According to r2SCAN meta-GGA, Sc2MgCu2Au2Al (P-4m2) has a density of states at the Fermi level with spin-orbit coupling of 0.48 per eV per atom. According to r2SCAN meta-GGA, orthorhombic GaPt5Ni2 (Pbam, orthorhombic) has a density of states at the Fermi level with spin-orbit coupling of 0.67 per eV per atom. At the r2SCAN+rVV10 level, orthorhombic TlK2Te2 (Ibam, orthorhombic) shows a density of states at the Fermi level with spin-orbit coupling of 0.35 per eV per atom. According to r2SCAN meta-GGA, tetragonal Mo6WNb (P4/mmm, tetragonal) has a density of states at the Fermi level with spin-orbit coupling of 0.41 per eV per atom.